First-principles data

Calculations on Te-doped GaN (P63mc, 6.25% of N sites substituted, 2.7×10²¹ cm⁻³) (periodic array of neutral dopants, at the undoped r2SCAN lattice, no spin-orbit coupling) with r²SCAN (remark: not checked against measurements; its carriers are neither clearly free nor bound; the valence band edge is ill-defined) yield a theoretical mean energy of the Te p level in the gap (above the valence band edge) of 0.63 eV, a theoretical bottom of the Te p level in the gap (above the valence band edge) of 0.30 eV, a theoretical top of the Te p level in the gap (above the valence band edge) of 1.13 eV, a fractional occupation of the Te p impurity level within the gap of 100 % and a share on Te of the Te p level in the gap of 39 %.

With PBE0-D3(BJ)//ωB97X-D3(BJ), we obtain for electron-induced dipolar dissociation (DD) of an isolated GeI molecule into Ge⁺ and I⁻ (remark: not checked against measurements) a thermochemical onset at 0 K of 7.84 eV.

Calculations on an O atom (bonded to 3 Ga; 3.89 Å from the defect) at interstitial H (charge -1; as a hydroxyl; nearest metals Ga at 2.5 Å, Ga at 2.5 Å, Zn at 2.9 Å, Ga at 3.0 Å and Ga at 3.2 Å) in amorphous Ga-Zn oxide (Ga:Zn = 2:1) with r²SCAN (remark: such values missed their lab check; a learned potential made the glass; metals trap two of the electrons, and in HSE06 such forms are almost never as stable as charge +1; includes a lasting rearrangement of the glass) yield a nuclear quadrupole coupling constant C_Q of ¹⁷O of 4.91 MHz and an asymmetry ηQ of the quadrupole coupling tensor of 0.41.

Calculations on the F interstitial at a ⟨100⟩ edge dislocation in Mo (Im-3m) (Burgers vector ⟨100⟩, line along ⟨011⟩, glide plane (011), one defect per 8.9 Å of line) with PBEsol (remark: the same calculation in r2SCAN missed its lab check in other metals) yield a defect–dislocation binding energy, positive for attraction of 3.99 eV.

Calculations on the (20-21) symmetric tilt boundary about the [1-210] axis in hexagonal close-packed Os with r²SCAN yield a radius of the largest empty sphere, measured to the nearest atom center of 2.06 Å.

With r²SCAN, we obtain for an In atom (neighbours O at 2.05, 2.11, 2.13, 2.13, 2.16 and 2.39 Å; nearest metal Ga at 3.10 Å; 4.7 Å from the defect) at an O vacancy holding one H (charge 0; as H on metal; the missing O was bonded to 2 In and 1 Ga; nearest metals Ga at 1.8 Å, In at 2.2 Å, In at 2.3 Å, Ga at 3.0 Å and Ga at 3.4 Å) in amorphous In-Ga-O with In:Ga = 1:2 (remark: not checked against measurements; a learned potential made the glass; this method's Ga and In couplings were 30 to 70% too small in two measured radicals; the isotropic part lacks core polarization; this form is never the stable one in HSE06) a ¹¹⁵In hyperfine tensor average (Axx + Ayy + Azz)/3 of 61.6 MHz, a smallest-magnitude principal value of the ¹¹⁵In hyperfine tensor of 59.1 MHz, a second-strongest principal hyperfine coupling to the indium-115 nucleus of 59.4 MHz and a ¹¹⁵In hyperfine interaction along the principal axis of strongest coupling of 66.2 MHz.

With RPBE on r2SCAN+rVV10 geometries, we obtain for one W atom on free-standing monolayer 1H-MoS2 with Nb in place of one Mo (remark: the same calculation in r2SCAN+rVV10 missed its lab check; the path crosses beside the opening) a transition-state energy relative to the isolated atom, for passage through the sheet of -0.89 eV and an ETS for penetration vs. adatom on the pristine sheet of 0.42 eV.

With LAK on r2SCAN geometries, we obtain for a Ga atom (bonded to 4 O; 3.88 Å from the defect) at an O vacancy holding one H (charge -1; as H on metal; the missing O was bonded to 1 In and 2 Ga; nearest metals Ga at 1.9 Å, In at 2.0 Å, Ga at 2.4 Å, Ga at 3.4 Å and Ga at 3.6 Å) in amorphous In-Ga-O with In:Ga = 1:5 (remark: such values missed their lab check; a learned potential made the glass; metals trap two of the electrons, and in HSE06 such forms are almost never as stable as charge +1) a C_Q (e²qQ/h) of ⁷¹Ga of 25.9 MHz.

With r2SCAN+rVV10 on rescaled rev-vdW-DF2 geometries, we obtain for the Al-terminated Al3Ti(110) slab with one As atom substituted for Al in its uppermost atomic plane (remark: the same calculation in rev-vdW-DF2 missed its lab check on pure metals) a substitutional incorporation energy (As source: gaseous AsH3 minus 3/2 H2, Al sink: crystalline Al) of -1.67 eV and a ΔE_seg (this site minus the equivalent site at 5.4 Å depth) of -0.83 eV.

Calculations on Sc-substituted GaN in the rocksalt structure (Sc cation-site fraction 25%) (stress-free, one quasi-random Ga36Sc12N48 cell) with r2SCAN+rVV10 (remark: this method missed its lab check) yield an energy above the wurtzite phase of 455.5 meV per formula unit.

Calculations on an O atom (bonded to 2 In and 1 Ga; 3.35 Å from the defect) at an O vacancy holding one H (charge -1; as H on metal; the missing O was bonded to 2 In, 1 Ga and 1 Zn; nearest metals In at 2.1 Å, Ga at 2.1 Å, Zn at 2.2 Å, In at 2.3 Å and Zn at 3.3 Å) in amorphous form of InGaZnO4 with HSE06 on r2SCAN geometries (remark: such values missed their lab check; a learned potential made the glass; it may ionize in a larger cell; metals trap two of the electrons, and in HSE06 such forms are almost never as stable as charge +1) yield a nuclear quadrupole coupling constant C_Q of ¹⁷O of 4.04 MHz.

Calculations on the reaction Ti(CH3)3* + F* → Ti vacancy + TiF(CH3)3(g) at a top Ti atom (originally bonded to 4 O and 2 F) on fluorinated anatase TiO2(101), with 10.3 F per nm² (1.16 nm² cell) with HSE06-D3(BJ)//r2SCAN+rVV10 (remark: not checked against measurements; a state may be metastable) yield a desorption energy of the etching product of 2.14 eV.

Calculations on gaseous RuO2I (name: iododioxoruthenium) with ωB97M-V//ωB97X-D3(BJ) yield a Ru 4d contribution to the orbital occupied by the extra electron at the optimized anion geometry of 61 %, an I 5p contribution to the orbital occupied by the extra electron at the optimized anion geometry of 23 %, an O 2p contribution to the orbital occupied by the extra electron at the optimized anion geometry of 14 % and a √⟨r²⟩ of the excess-electron orbital at the anion's equilibrium structure of 1.7 Å.

With ωB97M-V with measured sublimation enthalpies and rev-vdW-DF2's formation energy of the solid, we obtain for the reaction 3 Ni(CH2CHCH2)2(g) + SiH4(g) → Ni3Si(s) + 5 CH3CHCH2(g) + CH2CCH2(g) (remark: this method missed its lab check) a ΔHr at 298 K of -7.11 eV.

Calculations on the complex formed by a N substitutional on O and a N substitutional on O (NO–NO) in B4 ZnO (charge +1, spin 1/2, about C1 symmetry, nucleus: Zn with 3 O at 1.95 to 2.00 Å and 1 Zn at 2.57 Å, 5.25 Å from the atom with the most spin) with HSE06 (remark: this charge is never the stable one; the isotropic part lacks core polarization) yield an isotropic hyperfine coupling constant of ⁶⁷Zn of 29.9 MHz and a Zn-67 anisotropic HFCC A_dip (A∥ = A_iso + 2A_dip) of 0.86 MHz.

With PBEsol on r2SCAN geometries, we obtain for interstitially incorporated Cu in amorphous Ru50Zr50 (relaxed from the largest voids, mean over sites) (remark: not checked against measurements; a learned potential made the glass) an E_sol (ref. bulk Cu) of 0.05 eV and a transition-state solution energy for the easiest hop, relative to bulk copper of 0.71 eV.

Calculations on a Pt substitutional on Ta (PtTa) in TaC (Fm-3m) with RPBE on r2SCAN geometries (remark: not checked against measurements) yield an E_sol(Pt), μ_Pt = E_bulk(Pt), μ_Ta = E_bulk(Ta) of 5.21 eV.

Calculations on the complex formed by the Si vacancy and F in an interstitial position (V_{Si}–F_{i}) in zinc-blende Si0.5Ge0.5 (F-43m) (an ordered alloy, net spin 2 μB at charge -1 and 1 μB at charge -2) with HSE06 + one-dimensional multiphonon theory (remark: the same atoms are lower as another defect; the spin is unsure; such values missed their lab check badly, and real capture can be far faster) yield a direct non-radiative multiphonon capture cross-section for electrons at 300 K, defect initially in charge state -1 of 1.1e-16 cm², a direct non-radiative multiphonon capture cross-section for electrons at 150 K, defect initially in charge state -1 of 4.5e-17 cm², a direct non-radiative multiphonon capture cross-section for electrons at 450 K, defect initially in charge state -1 of 1.5e-16 cm², an electron capture coefficient Cn at 300 K by direct multiphonon capture, initial charge state -1 of 2.3e-09 cm³/s and an activation energy of the electron capture cross-section near 300 K, charge state -1 of 0.02 eV.

Calculations on wurtzite Al0.83Sc0.17N with 12.5% In on the cation sublattice (stress-free, one quasi-random Al34Sc8In6N48 cell) with r2SCAN+rVV10 yield an effective coordination number of nitrogen of 3.8 and a mean bond length at N sites of 1.939 Å.

Calculations on ZrO2 in the polar orthorhombic Pca2_1 structure with Mo replacing 6.25% of the cations and 3.12% of the cation sites left empty for charge compensation (stress-free, one quasi-random Zr29Mo2O64 cell, uniform polarization reversal with the polar and spacer layers swapping roles) with r2SCAN+rVV10 (remark: not checked against measurements; the saddle didn't fully converge; the band's highest image may be no saddle; another path to the same state is lower) yield an activation barrier for ferroelectric switching of 93.2 meV per formula unit.

With RPBE//rev-vdW-DF2, we obtain for CO2 on O-precovered Ru(10-15) (8.9 O/nm²) (1.35 nm² cell) (remark: the same calculation in rev-vdW-DF2 missed its lab check on clean surfaces; the search may have missed a lower arrangement of the layer) a binding energy to the surface (negative if bound) of 0.17 eV.

Calculations on Zn+Mo co-substituted AlN in the zinc blende structure (cation site fractions: Zn 6.25%, Mo 2.08%) (stress-free, one quasi-random Al44Zn3MoN48 cell) with HSE06 on r2SCAN+rVV10 geometries (remark: this method missed its lab check) yield a theoretical band gap (counting any defect levels) of 2.43 eV.

With RPBE//rev-vdW-DF2, we obtain for NH2NH* on Ir(111) at an acac precoverage of 1.9 nm⁻² (1.61 nm² cell, acac: acetylacetonate) (remark: the same calculation in rev-vdW-DF2 missed its lab check on clean surfaces; the clean surface's cell may differ in width) an adsorption energy penalty vs. the clean surface (positive = weaker binding) of 0.46 eV.

Calculations on the reaction SiHI3* → SiI3* + H* on Ni-terminated δ-Ni2Si(100) (axes b < a < c) with RPBE//rev-vdW-DF2 (remark: it probably has a faster way to split) yield a barrier height from the adsorbed reactant to the transition state of 0.01 eV and a saddle-point energy with respect to the gaseous reactant of -1.09 eV.

With rev-vdW-DF2//r2SCAN+rVV10, we obtain for the reaction InCH3(g) → InCH3* (adsorption of a growth species) on H-terminated InP(001)-(2×2) (one H on each dimer, 1.39 nm² cell) (remark: not checked against measurements) an adsorption energy (negative if bound) of -0.78 eV.

With ωB97M-V//ωB97X-D3(BJ), we obtain for the gas-phase dissociative electron attachment e⁻ + SiH3(NEtMe) → SiH2(NEtMe) + H⁻ (remark: not checked against measurements) a thermochemical onset at 0 K of 3.03 eV.

With HSE06, we obtain for a Sb substitutional on Hf (SbHf) in ordered Hf0.5Zr0.5O2 (Pc) (polar orthorhombic phase, Hf and Zr in alternate (001) planes, charge -2, spin 1/2, about C1 symmetry, nucleus: Zr with 7 O at 2.13 to 2.35 Å, with the most spin) (remark: hardly checked against measurements for such a metal; this charge is never the stable one; a lower, rearranged state exists; much of the isotropic part may be the PAW potential's error; the isotropic part is numerically unsure by about 3 MHz; the orbital term is left out, and may be large; the isotropic part lacks core polarization) a smallest-magnitude principal value of the ⁹¹Zr hyperfine tensor of 27.8 MHz, an intermediate-magnitude principal value of the ⁹¹Zr hyperfine tensor of 47.6 MHz and an A(⁹¹Zr) principal value (largest in magnitude) of 59.8 MHz.

With r2SCAN+rVV10, we obtain for a free-standing (011) film of 8 cation layers cut from polar orthorhombic (Pca21) HfO2 (polar axis c, with 1 × (OH⁻ added on the positive face and H⁺ added on the negative face) per 37 Å² cell) (remark: not checked against measurements) an average nearest-neighbour bond length in cation plane 7 starting from the polarisation's positive face of 2.137 Å and an average nearest-neighbour bond length in cation plane 8 starting from the polarisation's positive face of 2.080 Å.

With a mean-field microkinetic model on rev-vdW-DF2 (worse than guessing on published processes), we obtain for plasma-free, thermal ALD of MnP-type RhSi on its own Si-terminated (011) face (indexed with b < a < c), dosing Rh(CH2CHCH2)3, next SiCl4 and finally H2 (doses: 10 Pa for 2 s then 100 Pa for 10 s then 100 Pa for 10 s, with 5 s purges) (remark: this model missed its lab check; growth from the precursor alone may be false; the precursor already loosens a ligand as it lands; the model has no sink for the precursor's carbon, so any that stays limits growth; self-limited growth, off the film's composition) a net growth per cycle of rhodium at a deposition temperature of 100 °C of 1.6 atoms/nm², a net growth per cycle of silicon at a deposition temperature of 100 °C of 0.00 atoms/nm², a net growth per cycle of rhodium at a deposition temperature of 200 °C of 3.0 atoms/nm², a net growth per cycle of silicon at a deposition temperature of 200 °C of 0.0066 atoms/nm², a net growth per cycle of rhodium at a deposition temperature of 300 °C of 3.0 atoms/nm² and a net growth per cycle of silicon at a deposition temperature of 300 °C of 0.13 atoms/nm².

With r²SCAN, we obtain for vanadium in an interstitial position in diamond cubic Si (net spin 4 μB at charge +1 and 5 μB at charge 0) (remark: the spin is unsure; this level is far from its measurements) a mass-weighted atomic displacement between the relaxed +1 and 0 charge states of 0.44 amu^½ Å and a maximum ionic displacement between the +1 and 0 charge states of 0.03 Å.

Calculations on a wurtzite AlN (11-20) slab model (space group P63mc, 10 cation layers, no substrate) (with 4 H2O taken up on each face per 27 Å² cell) with r2SCAN+rVV10 (remark: not checked against measurements) yield a mean nearest-neighbor cation–anion distance in cation layer 1 from the surface (two-face average) of 1.812 Å, a mean nearest-neighbor cation–anion distance in cation layer 2 from the surface (two-face average) of 1.872 Å, a mean nearest-neighbor cation–anion distance in cation layer 3 from the surface (two-face average) of 1.892 Å, a mean nearest-neighbor cation–anion distance in cation layer 4 from the surface (two-face average) of 1.887 Å and a mean nearest-neighbor cation–anion distance in cation layer 5 from the surface (two-face average) of 1.888 Å.

With ωB97M-V//ωB97X-D3(BJ), we obtain for gaseous ZrH2 (name: zirconium dihydride) (remark: the singlet is spin-contaminated, so the true gap is probably about twice this) a triplet-to-singlet electronic energy change of 0.09 eV.